Computed values

We ran r2SCAN on a neutral Cu-on-Co antisite defect in CoCuAl (#11) (cell size N_atoms = 24) and found that its mean density of states in a window of roughly ±0.4 eV centred on E_F is 0.441 states/eV per atom, its spin polarisation near the Fermi level is -43.99 %, its net spin magnetic moment per cell is 11.53 μ_B and its maximum site-projected spin moment is 1.810 μ_B.

We ran r2SCAN on a substitutional Sn impurity at the Ge site in La₃Al₄Ge₂ (#12) (sublattice concentration 1/6) and found that its mean density of states in a window of roughly ±0.4 eV centred on E_F is 0.356 states/eV per atom.

When a substitutional Mg impurity at the Ir site in NbIr₃ (#221) (sublattice concentration 1/24) is calculated with HSE06, the mean density of states in a window of roughly ±0.4 eV centred on E_F is 0.278 states/eV per atom.

When IrNiGe₂Si₂ (#166) is calculated with vdW-DF3-opt1, the mean density of states in a window of roughly ±0.4 eV centred on E_F is 0.329 states/eV per atom.

We ran r2SCAN on PtAuAg₁₀ (#8) and found that its mean density of states in a window of roughly ±0.4 eV centred on E_F is 0.271 states/eV per atom.

When a neutral Ag vacancy defect in Pd₂AgCu₅ (#139) (cell size N_atoms = 32) is calculated with HSE06, the mean density of states in a window of roughly ±0.4 eV centred on E_F is 0.237 states/eV per atom.

We ran HSE06 on SrAuAs (#187) and found that its mean density of states in a window of roughly ±0.4 eV centred on E_F is 0.077 states/eV per atom.

When a neutral Ta vacancy defect in ZrTa₂Al₄ (#139) (cell size N_atoms = 28) is calculated with r2SCAN, the mean density of states in a window of roughly ±0.4 eV centred on E_F is 0.466 states/eV per atom.